First-principles data

gas-phase dissociative electron attachment e⁻ + OiPr → iPr + O⁻, parent molecule: isopropoxyl radical | r²SCAN-D4//ωB97X-D3(BJ) (remark: not checked against measurements) | thermochemical threshold energy at 0 K: 2.42 eV
clean anatase TiO2(101) surface, ordered monolayer of the carboxylic acid C7H6O2 (R-COOH → RCOO* + H*, R = phenyl, H* on a surface anion) | optB88-vdW on rev-vdW-DF2 geometries (remark: not checked against measurements; a small difference, which magnifies errors) | reaction energy per added molecule (on going from 2.58 to 3.45 per nm², negative if favourable): -1.9 eV
SiClF3 on the mixed cobalt/silicon-terminated CoSi (100) surface | r²SCAN+rVV10//rev-vdW-DF2 (remark: the same calculation in rev-vdW-DF2 missed its lab check; the slab's lower magnetic state isn't used) | adsorption energy (negative if bound): -0.54 eV | formation energy (against HF(g), SiH4(g), HCl(g) and H2(g)): -5.51 eV
gas-phase dissociative ionization e⁻ + TiCl(OMe) → Ti(OMe) + Cl⁺ + 2 e⁻ | B2GP-PLYP-D3(BJ)//ωB97X-D3(BJ) (remark: not checked against measurements; a ground state's spin is unsure) | thermochemical threshold energy at 0 K: 18.27 eV
gas-phase dissociative ionization e⁻ + InH2(SiMe3) → InH2⁺ + SiMe3 + 2 e⁻ | CCSD(T)//ωB97X-D3(BJ) (remark: not checked against measurements) | thermochemical threshold energy at 0 K: 9.37 eV
the gas-phase dissociation TiCl3(StBu) → TiCl3 + StBu | ωB97M-V//ωB97X-D3(BJ) (remark: not checked against measurements) | bond dissociation energy at 0 K: 2.50 eV
gaseous SnMe2(OMe), name: methoxodimethyltin | ωB97M-V without VV10//ωB97X-D3(BJ) | dipole moment: 1.70 D
pristine TiN(100), reaction [C4H10O3Si]H* + MoCl5 → [C4H10O3Si]MoCl4* + HCl at a full inhibitor layer of butyltrihydroxysilane (bound by Si(nBu)(OH)3 → SiC4H11O3* + ½ H2; 5.6 per nm²), less one molecule per cell,, 1.78 nm² surface unit cell | r²SCAN+rVV10 (remark: not checked against measurements; the adsorbed precursor is ionized, so this holds only at about one per cell) | activation barrier (from the adsorbed state): 1.15 eV
sapphire (Al2O3), chlorine-chlorine pair (Cl_O–Cl_O), q = +2 | r²SCAN (remark: such values missed their lab check) | initial-state O 1s binding-energy shift from the perfect crystal (one atom 4.0 Å from the defect's centre): 0.91 eV | initial-state O 1s binding-energy shift from the perfect crystal (one atom 4.4 Å from the defect's centre): 0.90 eV
ZnSe in F-43m, Mn_Zn at the (111) intrinsic stacking fault, q = 0 | r²SCAN | magnetic moment of Mn (on the site nearest the fault plane): 4.50 μB | magnetic moment of Mn (far from the fault): 4.49 μB
the gas-phase ligand exchange MoCp2Cl2 + AlH3 → MoHCp2Cl + AlH2Cl | transition-state theory with Eckart tunneling on PW6B95-D3(BJ)//ωB97X-D3(BJ) (remark: not checked against measurements; overstated, as the saddle lies below the reactants) | log10 of the rate constant in cm³ molecule⁻¹ s⁻¹ (100 °C, high-pressure limit): -14.0 | log10 of the rate constant in cm³ molecule⁻¹ s⁻¹ (200 °C, high-pressure limit): -14.1 | log10 of the rate constant in cm³ molecule⁻¹ s⁻¹ (300 °C, high-pressure limit): -14.1 | log10 of the rate constant in cm³ molecule⁻¹ s⁻¹ (400 °C, high-pressure limit): -14.1
a parallel bilayer of InSe in AbbA BccB stacking, sites lettered from the bottom, anions in capitals, doped by two symmetric gates, carriers at 300 K, atoms held fixed, steps are vacuum above minus below, each extrapolated to the plane midway between the outermost atoms | r²SCAN+rVV10 (remark: this method missed its lab check) | electrostatic potential step with 3×10¹³ electrons per cm²: -9.6 mV
4H-SiC, fluorine on the carbon site, quasi-cubic (k) C site, total magnetic moment 0 μB for q = +3 and 1 μB for q = +2, metastable configuration for q = +3 | HISS + one-dimensional multiphonon theory with HSE06 coupling (remark: one charge is never the lowest (negative U); the repulsion is overstated; such values missed their lab check badly, and real capture can be far faster) | direct multiphonon capture cross-section at 300 K (hole capture at charge +2): 1.8e-22 cm²
cubic SrTiO3 in Pm-3m, interstitial As | r²SCAN with HSE06 band edges (remark: a lower state may be missing; an unsure finite-size correction; the host's gap is unsure) | transition level above valence band (+5/+3): 1.60 eV | transition level below conduction band (+5/+3): 1.73 eV
fluorinated β-Ga2O3(010), with 11.6 F per nm², reaction Ga* + F* + SiBr4(g) → GaBr* + SiFBr3(g) at a top Ga atom (originally bonded to 3 F and 2 O), 1.37 nm² cell | r²SCAN+rVV10 (remark: not checked against measurements; the surface is metastable, as it has a lower form) | reaction energy of the ligand's uptake: -1.14 eV
a-InGaO (In:Ga = 3:1), O atom (bonded to 2 In and 1 Ga; 3.24 Å from the defect) at an O vacancy (charge +2; the missing O was bonded to 4 In; nearest metals In at 2.4 Å, In at 2.5 Å, In at 2.6 Å, In at 3.1 Å and In at 3.2 Å) | HSE06 on r²SCAN geometries (remark: such values missed their lab check; a learned potential made the glass; includes a lasting rearrangement of the glass) | quadrupole coupling C_Q of ¹⁷O: 4.51 MHz